{"formula": "ScBiS3", "sg": "R3c", "xc": "DFT-HSE06", "calculated lowest direct band-gap energy E_dir [eV]": 2.504}
{"formula": "monoclinic Mg₂Cd₂Zn₃S₇", "sg": "#8", "xc": "DFT-HSE06", "calculated lowest direct band-gap energy E_dir [eV]": 3.141}
{"formula": "Cd7BeS6Se2", "sg": "P3m1", "case": "+2% biaxial strain in the (11-20) plane", "xc": "DD-RSH-CAM", "calculated lowest direct band-gap energy E_dir [eV]": 1.736}
{"formula": "PbGeBr4", "sg": "P2/m", "xc": "optB88-vdW", "calculated lowest direct band-gap energy E_dir [eV]": 2.253}
{"formula": "tetragonal Li₂MgCdAs₂", "sg": "#115", "xc": "PBEsol+D3(BJ)", "calculated lowest direct band-gap energy E_dir [eV]": 0.945}
{"formula": "orthorhombic Li₃NbS₂Se₂", "sg": "#35", "case": "+0.8% (100) biaxial strain", "xc": "r²SCANh", "calculated lowest direct band-gap energy E_dir [eV]": 3.735}
{"formula": "orthorhombic ZnTe", "sg": "#62", "xc": "DFT-PBEsol", "calculated lowest direct band-gap energy E_dir [eV]": 1.462, "measured": "ZnTe (F-43m): band gap 2.3 eV (bulk)"}
{"formula": "tetragonal Al₂CS", "sg": "#122", "xc": "PBEsol+D3", "calculated lowest direct band-gap energy E_dir [eV]": 1.505}
{"formula": "monoclinic LaY₃Ge₂Mo₂O₁₆", "sg": "#5", "case": "+1.5% (010) biaxial strain", "xc": "DFT-r2SCAN", "calculated lowest direct band-gap energy E_dir [eV]": 2.632}
{"formula": "monoclinic Hf₂S₂SeTe", "sg": "#8", "case": "pressure: 1 GPa", "xc": "HSE06+D3(BJ)", "remark": "doubtful", "calculated lowest direct band-gap energy E_dir [eV]": 0.517}
{"formula": "ordered GeS₀.₅Se₀.₅", "case": "2D sheet", "xc": "WC", "calculated lowest direct band-gap energy E_dir [eV]": 1.063}
{"formula": "4H-Ge", "sg": "#194", "case": "shear strain of +3% between the [11-20] and [1-100] directions", "xc": "DFT-r2SCAN", "remark": "doubtful: the gap is so narrow that the bands may be crossed or inverted", "calculated lowest direct band-gap energy E_dir [eV]": 0.100}